With r2SCAN+rVV10, we obtain for orthorhombic GeS in Pnma a lattice thermal conductivity along the most conductive direction at 300 K (dispersion-corrected r2SCAN) of 11.0 W/mK. With r2SCAN+rVV10, we obtain for In1 S3 Sn1 in P-31m a lattice thermal conductivity along the most conductive direction at 300 K (dispersion-corrected r2SCAN) of 5.7 W/mK. With r2SCAN+D4, we obtain for Ge2 S3 in C2 (temperature: 300) a lattice thermal conductivity along the most conductive direction at 300 K (dispersion-corrected r2SCAN) of 3.5 W/mK, a κL (avg., isotopically pure, 300 K, r2SCAN-BTE) of 2.60 W/mK, a r2SCAN BTE 4ph share of heat-carrying phonon scattering at T = 300 K of 20.0 %, a phonon mean free path at 50% cumulative lattice thermal conductivity at 300 K (BTE, r2SCAN) of 48.0 nm, a κL along a at 300 K (BTE, r2SCAN) of 3.13 W/mK and a κL along b at 300 K (r2SCAN, phonon BTE) of 3.49 W/mK. With r2SCAN+D4, we obtain for Al1 Ga2 Te3 in C2/m a lattice thermal conductivity along the most conductive direction at 300 K (dispersion-corrected r2SCAN) of 11.4 W/mK. Calculations on I1 O1 Tm1 in P4/nmm with r2SCAN+D4 yield a lattice thermal conductivity along the most conductive direction at 300 K (dispersion-corrected r2SCAN) of 7.9 W/mK. With r2SCAN+rVV10, we obtain for InSiSe3 in R-3 (temperature: 300) a lattice thermal conductivity along the most conductive direction at 300 K (dispersion-corrected r2SCAN) of 4.3 W/mK, a κL (avg., isotopically pure, 300 K, r2SCAN-BTE) of 3.32 W/mK, a r2SCAN BTE 4ph share of heat-carrying phonon scattering at T = 300 K of 5.3 %, a phonon mean free path at 50% cumulative lattice thermal conductivity at 300 K (BTE, r2SCAN) of 52.2 nm, a κL along a at 300 K (BTE, r2SCAN) of 4.26 W/mK and a κL along b at 300 K (r2SCAN, phonon BTE) of 4.26 W/mK. With r2SCAN+D4, we obtain for Al2 Ga1 Te3 in C2/m a lattice thermal conductivity along the most conductive direction at 300 K (dispersion-corrected r2SCAN) of 12.7 W/mK. With r2SCAN+rVV10, we obtain for Al1 Se1 in P63/mmc a lattice thermal conductivity along the most conductive direction at 300 K (dispersion-corrected r2SCAN) of 35.2 W/mK. With DFT (r2SCAN), we obtain for ilmenite-type ZnGeO3 in R-3 a lattice thermal conductivity along the most conductive direction at 300 K (dispersion-corrected r2SCAN) of 10.72 W/mK. With r2SCAN+rVV10, we obtain for GeSiTe3 in R3 (temperature: 300) a lattice thermal conductivity along the most conductive direction at 300 K (dispersion-corrected r2SCAN) of 1.0 W/mK, a κL (avg., isotopically pure, 300 K, r2SCAN-BTE) of 0.82 W/mK, a r2SCAN BTE 4ph share of heat-carrying phonon scattering at T = 300 K of 18.0 %, a phonon mean free path at 50% cumulative lattice thermal conductivity at 300 K (BTE, r2SCAN) of 15.2 nm, a κL along a at 300 K (BTE, r2SCAN) of 0.99 W/mK and a κL along b at 300 K (r2SCAN, phonon BTE) of 0.99 W/mK. With r2SCAN+D4, we obtain for Al1 Ge1 Te1 in R-3m a lattice thermal conductivity along the most conductive direction at 300 K (dispersion-corrected r2SCAN) of 29.1 W/mK. With r2SCAN+rVV10, we obtain for Ga2 Mg2 S1 Se4 in P-3m1 a lattice thermal conductivity along the most conductive direction at 300 K (dispersion-corrected r2SCAN) of 6.4 W/mK. With r2SCAN+rVV10, we obtain for Ge2 Te3 in C2/m (temperature: 300) a lattice thermal conductivity along the most conductive direction at 300 K (dispersion-corrected r2SCAN) of 0.60 W/mK, a κL (avg., isotopically pure, 300 K, r2SCAN-BTE) of 0.55 W/mK, a r2SCAN BTE 4ph share of heat-carrying phonon scattering at T = 300 K of 23.8 %, a phonon mean free path at 50% cumulative lattice thermal conductivity at 300 K (BTE, r2SCAN) of 3.7 nm, a κL along a at 300 K (BTE, r2SCAN) of 0.62 W/mK and a κL along b at 300 K (r2SCAN, phonon BTE) of 0.65 W/mK. Calculations on Ca2 In2 S4 Se1 in P-3m1 with r2SCAN+rVV10 yield a lattice thermal conductivity along the most conductive direction at 300 K (dispersion-corrected r2SCAN) of 9.9 W/mK. With r2SCAN+rVV10, we obtain for ZrMo2O8 in C2/m a lattice thermal conductivity along the most conductive direction at 300 K (dispersion-corrected r2SCAN) of 2.6 W/mK. With r2SCAN+rVV10, we obtain for Sb2 Se3 in P21/c a lattice thermal conductivity along the most conductive direction at 300 K (dispersion-corrected r2SCAN) of 1.8 W/mK.